Simulation summary

Calculations on the (010) surface of ordered W0.8Mo0.2 [Fmmm] (9.0 Å thick layer) with GGA-PBE yield an average nearest-neighbor distance ⟨dNN⟩ of 2.690 Å, a z_max − z_min of the slab's atomic positions of 6.614 Å and a shortest interatomic distance of 2.681 Å. Calculations on SnSi4Ge4C [Cm] with optB88-vdW yield an enthalpy of formation of 0.23 eV per atom. Calculations on the (11-20) surface of ZnCd2MgS4 [P3m1] (4.0 Å thick layer) with GGA-PBEsol yield an E_vac − E_CBM of 3.56 eV. With AM05, we obtain for a neutral Cu interstitial in NaLiTaNbO6 [C2] (30-atom cell) a total magnetization of the cell of 1 Bohr magnetons and a maximum atom-resolved spin moment of 0.149 Bohr magnetons. Calculations on K2BrCl [P4/mmm] with r²SCAN+D4 yield an atomic volume of 28.8 A^3/atom. Calculations on the (010) surface of ordered Ga0.75Al0.25As [Cm] (4.1 Å thick layer) with AM05 yield an E_vac − E_CBM of 3.42 eV. With r²SCAN, we obtain for a substitutional gold impurity at the silver site (Au_Ag) (14-fold site) in InAg4Mg3 [R-3m] (1 in every 16 substituted) a density of electronic states g(E) within roughly 0.4 eV on either side of the Fermi level of 0.251 states/eV per atom. With GGA-PBE, we obtain for a (111) slab of CoSi2 (cobalt disilicide) (thickness of about 12 Å, with substitution of the outermost Si by V) (remark: doubtful) a density of electronic states g(E) within roughly 0.2 eV on either side of the Fermi level of 0.463 states/eV per atom.